Calculated properties

1. Ge4TeS3Se4 (space group P1, triclinic): rev-vdW-DF2 (remark: doubtful: the cell and its end members may not have kept one structure) energy of mixing from GeSSe and GeTeSe in the P21/c structure 12.59 meV/atom
2. Ge4Te3SSe4 (space group P1, triclinic): r2SCAN+D3(BJ) (remark: doubtful: it includes the strain energy of another functional's geometry) energy of mixing from GeSSe and GeTeSe in the P21/c structure 5.651 meV/atom